DFT results

PBEsol gives ordered Hf0.75Zr0.25C (space group Pm-3m) a density of states within about 0.2 eV of the Fermi level of 0.130 states/eV per atom, a shear modulus (Hill average) of 187.2 GPa, a Young's modulus (Hill average) of 449.6 GPa, an elastic constant C11 of 536.8 GPa, an elastic constant C12 of 107.8 GPa and an elastic constant C44 of 170.8 GPa.